DFT results

r²SCAN run on Ti₂TaC₃ in Cmmm, (100) surface, slab: large finished: r2SCAN-calculated hydrogen adsorption energy ΔE_H = 0.20 eV
r²SCAN run on NiAs-type CuSn, (10-12) surface, slab: large finished: r2SCAN-calculated hydrogen adsorption energy ΔE_H = 0.00 eV, CO adsorption energy (r2SCAN) = -0.94 eV, ΔE(H*) − ΔE(CO*) computed with r2SCAN = 0.94 eV
r²SCAN run on Ni₈Cu₃ZnGa₂Ge₅ in P1 finished: r2SCAN-calculated hydrogen adsorption energy ΔE_H = -0.64 eV
r²SCAN run on HfPt₇Cu in P312, (0001) surface, slab: large finished: r2SCAN-calculated hydrogen adsorption energy ΔE_H = -0.34 eV, OH adsorption energy (r2SCAN) = 0.91 eV, ΔE(H*) − ΔE(OH*) computed with r2SCAN = -1.25 eV